amorphous indium gallium zinc oxide with an atomic ratio of In:Ga:Zn = 1:4:1, In atom (bonded to 6 O; 3.38 Å from the defect) at interstitial H (charge -1; as H on metal; nearest metals Ga at 1.6 Å, Ga at 2.2 Å, Ga at 3.2 Å, Ga at 3.3 Å and In at 3.4 Å)
functional: r²SCAN
remark: such values missed their lab check, which had only other elements; a learned potential made the glass; usually not the lowest form at this charge; includes a lasting rearrangement of the glass
quadrupole coupling C_Q of ¹¹⁵In: -339 MHz
field-gradient asymmetry η: 0.33